r²SCAN (VASP, unrelaxed, k points: 3) run on substitutional P on Si site 3 (4 Si neighbours) in plane 5 of the a-Ti₀.₅₀(Si,Ge)0.50/Si₀.₅Ge₀.₅ interface (wide sample 4) finished: segregation energy relative to the bulk = -0.48 eV, n-SBH change = -0.339 eV
HSE06 + spin-orbit coupling run on substitutional P on Si site 1 of plane 2, with 4 Si nearest neighbors, in sample 14 of an amorphous Ti₀.₅₀Si₀.₅₀ contact to Si finished: segregation energy relative to the bulk = -0.85 eV, n-SBH change = -0.112 eV
r²SCAN (VASP, relaxed, force limit: 0.01) run on Ga for Si in the film (site 1, with 4 Ti and 3 Si as neighbours) at a contact of amorphous Ti0.50Si0.50 on Si, sample 3 finished: segregation energy relative to the bulk = -0.86 eV, n-SBH change = 0.025 eV, dopant-induced volume change = 2.24 Å³
r²SCAN (our DFT code, unrelaxed, k points: 4) run on B-doped a-Zr₀.₅₀Si₀.₅₀/Si contact sample 3 (dopant on Si site 2, layer 1, coordination: 1 Zr + 3 Si) finished: segregation energy relative to the bulk = -0.34 eV, n-SBH change = 0.209 eV